First-principles data

crystal & space group & case & theory & result \\
\hline
strontium molybdenum oxide (Sr$_3$MoO$_6$) & P2$_1$/c & under 6 GPa pressure & HSE06 & theoretical minimum vertical band gap 3.972 eV \\
InSiO3 & P-31m & on the lattice of InGeO3 & PBEsol & Debye temperature derived from elastic moduli 466.6 K \\
lead magnesium zinc selenide (Pb$_2$MgZnSe$_4$) & Pmmm & - & PBEsol & density of states N(E) averaged over approximately E$_F$ ± 0.2 eV 0.164 states/eV per atom \\
elemental iron (Fe) & Fm$\bar{3}$m & uniaxially strained by +1.5% along [111] & GW (G0W0@PBE) & spin polarization ratio near the Fermi energy -5.14 % \\
intermetallic Hf$_2$Co$_2$Pt & P4/mbm & - & PBEsol & density of states N(E) averaged over approximately E$_F$ ± 0.2 eV 0.969 states/eV per atom; spin polarization ratio near the Fermi energy 5.34 %; G$_{Hill}$ 54.83 GPa; modulus of elasticity (Hill average) 150.4 GPa; elastic stiffness constant C$_{11}$ 271.8 GPa; elastic stiffness constant C$_{12}$ 155.8 GPa \\
Fe4C2AsSe & P-6m2 & - & r2SCAN+rVV10 & density of states N(E) averaged over approximately E$_F$ ± 0.2 eV 0.566 states/eV per atom; spin polarization ratio near the Fermi energy -32.92 %; maximum local spin moment 2.426 μB \\
Ga3AlPAs3 & Pmm2 & -1.5% uniaxial strain along [100] & SCAN & ΔE vs. the undeformed cell 2.000 meV atom⁻¹; applied uniaxial stress (σ > 0 for tension) -1.996 GPa \\
CdTl$_2$SiS$_4$ & I$\bar{4}$2m & keeping the Tl$_2$CdGeS$_4$ lattice & PBEsol & harmonic average of the effective mass of holes over crystal directions 0.725 m₀; G$_{Hill}$ 11.96 GPa; modulus of elasticity (Hill average) 31.96 GPa; elastic stiffness constant C$_{11}$ 50.44 GPa; elastic stiffness constant C$_{12}$ 19.29 GPa \\